crystal, symmetry, system, theory, remark, result
AuBiOS, Cmme, "N substituting for O, 12.5% N", HSE06, -, mean density of states in a window of roughly ±0.4 eV centred on E_F 0.105 states/eV per atom
W2RuPt, I4/mmm, -, r2SCAN, -, a 3.902 angstrom; cell length c 7.847 angstrom
Cs₂AgIrCl₆, "Fm3̄m, #225", -, PBEsol, -, bulk modulus B_0 37 GPa
Ti₃WCo₂, "P4/mmm, #123", -, HSE06, -, mean density of states in a window of roughly ±0.2 eV centred on E_F 0.589 states/eV per atom
Mn4ZnN3, P63/mmc, "Al substituting for Zn, 16.7% Al", PBEsol+DMFT, -, largest long-lived d-shell local moment in the paramagnetic state 2.870 μ_B; largest instantaneous d-shell magnetic moment 3.204 μ_B
Si₈CGe₇, "Pm, #6", "Al atom occupying a Si lattice site (site 3 of 8), 1 in 16", LDA, doubtful: it includes the strain energy of another functional's geometry, substitutional energy 0.69 eV
ZrTaC2, Pmmn, "(010) surface, 9.1 Å film", MACE-MPA-0 (machine-learned potential), -, surface formation energy 1.96 J m⁻²
Ga₄Al₂PSb₂As₃, "P1, #1", -, PET-OMat-S (machine-learned potential), -, bulk modulus B_0 56 GPa
Cu2SiO3, Cmc21, -, PBEsol, -, calculated maximum gap around the Fermi energy 1.349 eV; calculated occupied-unoccupied gap 1.349 eV
Sc₁₂In₃Sn, "P4/mmm, #123", "Ga atom occupying an In lattice site (site 1 of 2), 1 in 6", PBEsol, "doubtful: the average over energy may be far from the value at the Fermi level itself, and can even change the other way", mean density of states in a window of roughly ±0.4 eV centred on E_F 1.448 states/eV per atom
La₂Si₂O₇, "C2/m, #12", -, HSE06, -, smallest interatomic separation 1.622 angstrom
V₂Ni₁₃(100) surface, "P1̄, #2", 8.5 Å film, optPBE-vdW, -, mean density of states in a window of roughly ±0.2 eV centred on E_F 1.372 states/eV per atom
Sc₂Cu₂Sn(101) surface, "P4/mbm, #127", 9.3 Å film, r2SCAN, -, surface formation energy 1.51 J m⁻²
CaGe₂O₅, "P1̄, #2", "C atom occupying an O lattice site (site 4 of 5), 5% C", HSE06, doubtful: two programs disagree under PBEsol, largest on-site spin moment 1.056 μ_B
Ta3W4, I4/mmm, "neutral Ta vacancy (8-fold site), 35-atom cell", HISS, -, mean density of states in a window of roughly ±0.4 eV centred on E_F 0.565 states/eV per atom
Mn₂Fe₃Al₄, -, "slab model of the (101̄0) surface, about 14 Å thick (on the ordered crystal's own axes), with Ga for the outermost Al", PBEsol, -, net magnetization 0.91 μB/atom
TaRh, "P4/mmm, #123", -, MVS, -, mean density of states in a window of roughly ±0.2 eV centred on E_F 0.725 states/eV per atom; avg. Fermi velocity v_F 6.367 10⁵ m/s
MgAuSb(110) surface, "F4̄3m, #216", 11.4 Å film, PBEsol, -, mean density of states in a window of roughly ±0.2 eV centred on E_F 0.232 states/eV per atom
Ag5Al2, R-3m, "(10-11) surface, 12.5 Å film", PBEsol, -, mean density of states in a window of roughly ±0.2 eV centred on E_F 0.320 states/eV per atom
Ru3PtNi3Ge4, P3m1, "neutral Ni vacancy (site 3 of 3), 33-atom cell, from the pure elements", r2SCAN, -, formation energy 0.24 eV
LaY₃S₆(010) surface, "P2₁/m, #11", 6.0 Å film, HSE06, -, surface formation energy 0.86 J m⁻²
YSeO₃F(010) surface, "P2₁/m, #11", 14.0 Å film, HSE06, -, "calculated direct gap E_g,dir 5.482 eV"
TiTa₂Nb₃C₃, "R3, #146", "neutral Ta monovacancy (site 2 of 2), 36-atom cell, from the pure elements", PET-MAD-S 1.6 (machine-learned potential), -, formation energy 4.76 eV
NbWMo6, P4/mmm, "neutral Mo-on-Nb antisite, 32-atom cell", HSE06, -, mean density of states in a window of roughly ±0.4 eV centred on E_F 0.396 states/eV per atom
V₃SiC(110) surface, "Cmcm, #63", 5.8 Å film, HISS, doubtful: it includes the strain energy of another functional's geometry, surface formation energy 3.13 J m⁻²
Zr₂PdAl₂, "P4/mbm, #127", -, OFR2, doubtful: it includes the strain energy of another functional's geometry, formation energy per atom -0.64 eV/atom
Sn2Ge11Si3, Pm, "neutral Si vacancy (next to 1 Ge, 1 Si and 2 Sn), 32-atom cell, from the pure elements", r2SCAN, doubtful, formation energy 1.70 eV
TaCu3, P4/mmm, "neutral Cu vacancy (13-fold site), 32-atom cell, Cu-rich", r2SCAN, -, formation energy 1.44 eV
SrMg6Ag2, P4/mmm, "K substituting for Sr, 1 in 4", r2SCAN, -, mean density of states in a window of roughly ±0.4 eV centred on E_F 0.379 states/eV per atom
HfPd₆Ag, "P4/mmm, #123", "Au atom occupying an Ag lattice site, 1 in 4", r2SCAN+SOC, doubtful: it includes the strain energy of another functional's geometry, substitutional energy -0.25 eV
TaMo₃S₄Se₄, -, "Te atom occupying a S lattice site (site 2 of 4) in a sheet, 1 in 12", LDA, doubtful, work function φ 5.60 eV
Sr2Pd4ZnSi3, P-4m2, -, HSE06, -, mean density of states in a window of roughly ±0.4 eV centred on E_F 0.403 states/eV per atom